Crystal, Symmetry, Case, Theory, Remark, Result
gaseous HfBr4, -, name: hafnium tetrabromide, CCSD(T)//ωB97X-D3(BJ), not checked against measurements, vertical ionization energy 10.89 eV; adiabatic ionization energy 10.54 eV; vertical electron affinity 0.75 eV; adiabatic electron affinity 1.30 eV; anion vertical detachment energy 2.12 eV
isolated Pd atom on free-standing monolayer octahedral (1T) PtSe2 with one Pt site vacant, -, at the transition state for passing through, r2SCAN+rVV10, "the highest hop lies on one face, not in the crossing", height above the sheet's mid-plane 2.68 Å; Bader charge of Pd 0.11 e; Hirshfeld moment of Pd 0.00 μB; net spin moment 0 μB; shortest Pd-Se distance 2.42 Å; deformation energy of the sheet 0.17 eV
the aqueous cleavage of the Si-C bond of Si(OH)3-CH2CH2SiH3 (a cluster model of SiC or SiCO) by HF2⁻, -, "3 further explicit waters, etchant at 1 mol/L, direct path with no adduct", LC-ωPBE-D3(BJ)/SMD//B3LYP-D4, this method missed its lab check, "Gibbs energy barrier at 25 °C (largest rise from the reactants or any minimum reached first) 166.4 kJ/mol; log10 of the Eyring rate per bond in s⁻¹ (25 °C, 1 mol/L of etchant) -16.4"
pristine (010) facet of Pnma NiSi (smallest lattice constant b), -, "C atom (bonded to 3 H and Si; one of 3 alike) of intact adsorbed SiMe3(NMe2), coverage 0.89 per nm²", PBEsol ΔSCF on r2SCAN+rVV10 geometries, "not checked against measurements; the thin slab distorts; the surface is metastable, as it has a lower form", "core-level C 1s binding-energy shift (relative to C bonded to 3 H and Si in gaseous SiMe3(NMe2), after adding the adsorbate-free surface's work function) -0.48 eV"
polar o-ZrO2 with 6.25% of the cations replaced by C, -, "stress-free, one quasi-random Zr30C2O64 cell, uniform polarization reversal through the tetragonal structure", DFT-PBEsol, not checked against measurements; the tetragonal structure is distorted, "switching barrier 104.7 meV per formula unit; energy of the reversed state relative to the start, with the dopants left in place -0.7 meV per formula unit; spontaneous polarization (half the charge switched along c) 50.3 μC/cm²"
N on O's site in amorphous In-Ga oxide (In:Ga = 1:2), -, "at an O site originally bonded to Ga at 1.86 Å, Ga at 1.87 Å, Ga at 2.06 Å", HSE06 (relaxed in HSE06), "a learned potential made the glass; not checked against measurements, and a related check on crystals missed; one site in one model", "reaction energy of filling the O vacancy (negative if favourable) (from ½N2, charge 0 when empty and -1 when filled, Fermi level at the conduction band minimum) -0.19 eV; reaction energy of filling the O vacancy (negative if favourable) (from ½N2, charge +2 when empty and -1 when filled, Fermi level at the conduction band minimum) 0.07 eV"
amorphous InGaZnO4, -, "Zn atom (neighbours O at 1.94, 1.96 and 2.01 Å; H at 1.62 Å; nearest metal Zn at 2.99 Å; 1.62 Å from the defect) at interstitial H (charge -1; as H on metal; nearest metals Zn at 1.6 Å, Zn at 1.8 Å, Ga at 2.6 Å, Zn at 2.7 Å and In at 3.2 Å)", LAK ΔSCF on r2SCAN geometries, "not checked against measurements; a learned potential made the glass; usually not the lowest form at this charge; without the cell's charged background, about 0.2 eV higher per unit of positive charge", core-level Zn 2p binding-energy shift (relative to its element's mean in the defect-free film) -0.52 eV
gas-phase reaction SiI3OCH(CH2N(CH3)2)(CH3) → CH3N(CH3)CH2CHCH2 + SiI3OH, -, -, transition-state theory on PBE0-D3(BJ) with Lindemann falloff, the same calculation in ωB97M-V missed its lab check on main-group rates, "log10 of the rate constant in s⁻¹ (300 °C, in 100 Pa of N2) -5.7"
"P-doped SiGe (F-43m, 6.25% of Si sites substituted, 1.5×10²¹ cm⁻³)", -, "ordered alloy, periodic array of neutral dopants, at the undoped r2SCAN lattice, no spin-orbit coupling", TASK on r2SCAN geometries, not checked against measurements, Fermi level above the conduction band edge (undoped host with as many electrons in rigid bands) 0.369 eV; density of states at the Fermi level (undoped host with as many electrons in rigid bands) 6.4e+21 per eV per cm³
gas-phase reaction AsF5⁻ → AsF4⁻ + F, -, -, ωB97M-V//ωB97X-D3(BJ), "not checked against measurements; unsure, as CCSD(T) disagrees", dissociation energy at 0 K 2.49 eV
the second intermediate in the aqueous cleavage of the Si-N bond of Si(NH2)2F-NHSiH3 (a cluster model of silicon nitride) by acid hydrolysis with H3O⁺, -, "4 further explicit waters, etchant at 1 mol/L, associative path; at this point: adduct", B3LYP-D4/C-PCM, a structure keeps a stray imaginary mode, Si-N distance (bond to the leaving group) 1.729 Å; Si-O distance (new bond) 1.703 Å; angle between the new bond and the bond to the leaving group 118 degrees
In-N bond breaking by HF2⁻(aq) in InN modeled as an In(OH)F(H2O)-NHIn(OH)2(H2O) cluster, -, "3 further explicit waters, etchant at 1 mol/L, a path on which the metal first binds the new group", r2SCAN-D4/SMD//B3LYP-D4, "this method missed its lab check; includes the metal's uptake of water; the metal may hold too few waters; forms with a further bridge, which can be much lower, were left out", "Gibbs energy of the reactant complex relative to the separated reactants (25 °C) -60.4 kJ/mol; Gibbs energy of the first transition state relative to the separated reactants (In-F forms, 25 °C) -37.0 kJ/mol; Gibbs energy of the first intermediate relative to the separated reactants (with the bond whole and a new group other than water on the metal, 25 °C) -81.2 kJ/mol; Gibbs energy of the second transition state relative to the separated reactants (In-F forms, 25 °C) -49.2 kJ/mol; Gibbs energy of the second intermediate relative to the separated reactants (with the bond whole and a new group other than water on the metal, 25 °C) -87.3 kJ/mol; Gibbs energy of the third transition state relative to the separated reactants (In-N breaks, 25 °C) -17.2 kJ/mol"
pristine ruthenium (0001) substrate, -, "Cl atom (in BCl2; bonded to B, and to Ru of the surface; one of 2 alike) of the adsorbed product of the step BCl3 → BCl2* + Cl*, coverage 0.99 per nm²", r2SCAN ΔSCF on r2SCAN+rVV10 geometries, not checked against measurements; the product may have lower forms, "core-level Cl 2p3/2 binding-energy shift (relative to Cl bonded to B in gaseous BCl3, after adding the adsorbate-free surface's work function) -2.69 eV; initial-state part of the Cl 2p3/2 shift (relative to Cl bonded to B in gaseous BCl3, after adding the adsorbate-free surface's work function) 0.57 eV; final-state (screening) part of the Cl 2p3/2 shift (relative to Cl bonded to B in gaseous BCl3, after adding the adsorbate-free surface's work function) -3.26 eV"
"Si(100)-(2×1) with two H atoms per dimer, one at each end", -, "S atom (bonded to 2 Si of the surface) of adsorbed atomic S, coverage 0.85 per nm²", r2SCAN ΔSCF on r2SCAN+rVV10 geometries, "its lab check passed, but had no case like this; a bond of the surface opens", "core-level S 2p3/2 binding energy (from the vacuum level of the adsorbate-free surface, calibrated to one measured line) 166.56 eV"
polar orthorhombic ZrO2 (space group Pca2_1) with 3.12% of the cations replaced by Ga and 3.12% by Ta, -, "stress-free, one quasi-random Zr30GaTaO64 cell, lowest unconstrained path found for polarization reversal in 32 formula units", r2SCAN+rVV10, not checked against measurements, switching barrier 21.7 meV per formula unit
isolated neutral Ar–Kr diatomic system, -, "lowest electronic state found, the interaction energy over the bare nuclei's repulsion", scalar-relativistic r2SCAN, this method missed its lab check on noble gases' repulsion below 80 eV, screening function (0.5 Å apart) 0.0668; screening function (0.6 Å apart) 0.0456; screening function (0.7 Å apart) 0.0333; screening function (0.8 Å apart) 0.0252; screening function (0.9 Å apart) 0.0193; screening function (1 Å apart) 0.0146
amorphous InGaZnO_x (In/Ga/Zn molar ratio 2/2/1), -, "In atom (with a share of the trapped electrons; neighbours O at 2.16, 2.17, 2.26 and 2.27 Å; nearest metal In at 2.79 Å; 3.98 Å from the defect) at interstitial H (charge -1; as a hydroxyl; nearest metals Zn at 2.4 Å, Zn at 2.5 Å, In at 2.8 Å, In at 2.9 Å and In at 2.9 Å)", DFT (r2SCAN), "such values missed their lab check, which had only other elements; a learned potential made the glass; metals trap two of the electrons, and in HSE06 such forms are almost never as stable as charge +1; includes a lasting rearrangement of the glass; the sign means little, as η is near 1", quadrupole coupling C_Q of ¹¹⁵In -268 MHz; field-gradient asymmetry η 0.95
ferroelectric orthorhombic (Pca2_1) ZrO2(001) sandwiched between short-circuited Co-terminated CoSi2(001) electrodes, -, "8 cation planes thick, fluorite-type CoSi2 strained to fit the film, abrupt single-domain model, polarization counted from cubic fluorite", self-consistent HSE06 on r2SCAN+rVV10 geometries, the same calculation in HSE06 missed its lab check; a hybrid is unreliable in the metal, electron barrier (interface that the polarization points away from) 1.84 eV; electron barrier (interface that the polarization points toward) 3.12 eV; hole barrier (interface that the polarization points away from) 3.73 eV; hole barrier (interface that the polarization points toward) 2.45 eV
Mo(110)-(2×1) with 0.5 ML of O in threefold hollow sites, -, "surface Mo atom (bonded to 2 O and 10 Mo, and to N of the adsorbate; 1.0 Å below the adsorbate-free surface's top heavy atom) beside intact adsorbed ZrCp(NMe2)3, coverage 0.89 per nm²", r2SCAN+rVV10, "at best metastable, as a reacted form is lower", shortest bond length Mo-O 2.07 Å; longest bond length Mo-O 2.10 Å; shortest bond length Mo-Mo 2.51 Å; longest bond length Mo-Mo 3.39 Å; bond length Mo-N (to the adsorbate) 2.41 Å
fluorinated m-ZrO2(-111) (18.0 F/nm²), -, "recoil ejection of O from the surface, kick along the outward normal to the O atom, which has 3 O-Zr bonds to the surface and lies 1.89 Å below the highest atom, 1.33 nm² cell at 0 K", PBEsol on r2SCAN geometries, not checked against measurements, frozen-atom removal energy (to take neutral O far away with every atom frozen) 9.85 eV
cubic carbon (C), "Fd-3m, #227", "chlorine interstitial defect (Cl_i), charge +1, no free-carrier scattering, 1e20 defects/cm³", r2SCAN + T-matrix and Boltzmann transport, this method missed its lab check on dopants that give free carriers, reduction of the lattice thermal conductivity at 300 K 80 %; added thermal resistivity at 300 K 1.8 m K/kW
gaseous CuCl(NMe3), -, name: chloro(trimethylamine)copper, B2GP-PLYP-D3(BJ)//ωB97X-D3(BJ), not checked against measurements; the ion is at best metastable, anion vertical detachment energy 0.63 eV
BPSG oxide with atomic ratios B/Si = 3/14 and P/Si = 2/14 (simulation cell Si28B6P4O75), -, "reaction B-O + H2O → B-OH + H-O of one molecule with one B-O bond, at one 1.37 Å bond picked as typical, with the attacked B bonded to 3 O, and the leaving O to 1 B and 1 Si at an angle of 138° to the bond", transition-state theory on r2SCAN+rVV10, not checked against measurements; the glass is a bond-switching model; may be several orders of magnitude too high; no tunnelling or back reaction, "log10 of the rate constant in s⁻¹ (once the molecule is beside the bond, 25 °C) -9.1; log10 of the rate per bond in s⁻¹ (in equilibrium with the gas at 1 bar, 25 °C) -9.1"
R-type MoSe2 homobilayer switching from AbA BcB to AbA CaC stacking by interlayer sliding, -, "under a vertical pressure of 8 GPa, sites lettered from the bottom, anions in capitals", r2SCAN+rVV10, not checked against measurements, lattice constant (fixed at the lone layer's) 3.302 Å; change in the electrostatic potential step (vacuum above minus below) 249.0 mV; switchable 2D polarization (half the magnitude of the change in the vertical dipole per area) 1.102 pC/m; sliding barrier 61.28 meV per unit cell; sliding barrier per area 6.489 meV/Å²; peak interlayer shear stress 1698 MPa
monoclinic (P21/c) Hf0.5Zr0.5O2 with Lu on 6.25% of the cation sites and compensating vacancies on 1.56% of the O sites, -, "clamped to the polar phase's (001) plane at -2% biaxial strain, in its own lowest orientation, one quasi-random Hf15Zr15Lu2O63 cell", HSE06 on r2SCAN+rVV10 geometries, not checked against measurements, computed band gap (counting any defect levels) 5.08 eV
Si3N4 on the polar faces of GaN, -, N atom (bonded to 2 Si at 1.72 to 1.73 Å and 1 Ga at 1.95 Å; 1.3 Å into the amorphous Si3N4 from the interface at the Ga face (0001) of GaN) in a stack, PBEsol ΔSCF on HSE06 geometries, atoms' shifts narrowly missed their lab check; one small model of the interface; includes this model's interface dipole, core-level N 1s binding-energy shift (relative to the mean line inside the GaN) -0.27 eV; initial-state part of the N 1s shift (relative to the mean line inside the GaN) -0.84 eV; final-state (screening) part of the N 1s shift (relative to the mean line inside the GaN) 0.57 eV
tetragonal Nb4NiSi, "P4/mcc, #124", r2SCAN structure, LAK, -, "product ρλ of resistivity and mean free path (constant mean free path, along a) 23.3 ×10⁻¹⁶ Ω m²; product ρλ of resistivity and mean free path (constant mean free path, along c) 11.2 ×10⁻¹⁶ Ω m²; product ρλ of resistivity and mean free path (constant mean free path, from the conductivity's mean over directions) 17.1 ×10⁻¹⁶ Ω m²"
a-GaF3, -, "reaction Ga* + 3 F* + 2 CH4(g) → Ga vacancy + GaF(CH3)2(g) + 2 HF(g) at a top Ga atom (originally bonded to 5 F), 1.39 nm² cell", ωB97M-V//r2SCAN+rVV10, r2SCAN+rVV10 missed its lab check on which materials etch; one site of one small amorphous model, overall reaction energy per atom removed 4.46 eV
intermediate in the aqueous cleavage of the Si-H bond of Si(OSiH3)(SiH3)(OH)-H (a cluster model of silicon with oxygen) by HF, -, "3 further explicit waters, etchant at 1 mol/L, associative path; at this point: adduct", B3LYP-D4/C-PCM, -, Si-H distance (bond to the leaving group) 1.476 Å; Si-F distance (new bond) 1.698 Å; angle between the new bond and the bond to the leaving group 96 degrees
surface-hydroxylated m-HfO2(-111) (2.3 OH_t and 2.3 OH_br per nm²), -, "C atom (bonded to 3 H and C) of intact adsorbed BuOH, coverage 0.76 per nm²", r2SCAN on r2SCAN+rVV10 geometries, -, "Bader charge of C (ground state) 0.07 e; Bader charge of C (with the core hole, counting its charge) -1.09 e; adsorbate's gain of Bader electrons with the core hole (which overstates the charge transfer) 0.07"
"indium zinc oxide (amorphous, 5 In per 1 Zn)", -, "In atom (neighbours O at 2.03, 2.04, 2.15 and 2.17 Å; nearest metal In at 3.07 Å; 2.57 Å from the defect) at an O vacancy (charge +1; the missing O was bonded to 2 In and 1 Zn; nearest metals In at 1.6 Å, Zn at 2.1 Å, In at 2.5 Å, In at 2.6 Å and Zn at 2.7 Å)", LAK on r2SCAN geometries, a learned potential made the glass; it may ionize in a larger cell; this form is never the stable one in HSE06, net s spin on the atom (in its PAW sphere) 0.010 electrons; net p spin on the atom (in its PAW sphere) 0.008 electrons; net d spin on the atom (in its PAW sphere) 0.005 electrons
triclinic ordered Hf0.5Zr0.5O2, "P-1, #2", "indium-on-hafnium substitution (In_Hf), an ordered alloy, with the pure elements as reservoirs", rev-vdW-DF2 with HSE06 band edges, not checked against measurements, formation energy with Fermi level in mid gap 6.34 eV; most stable charge with Fermi level in mid gap -1 e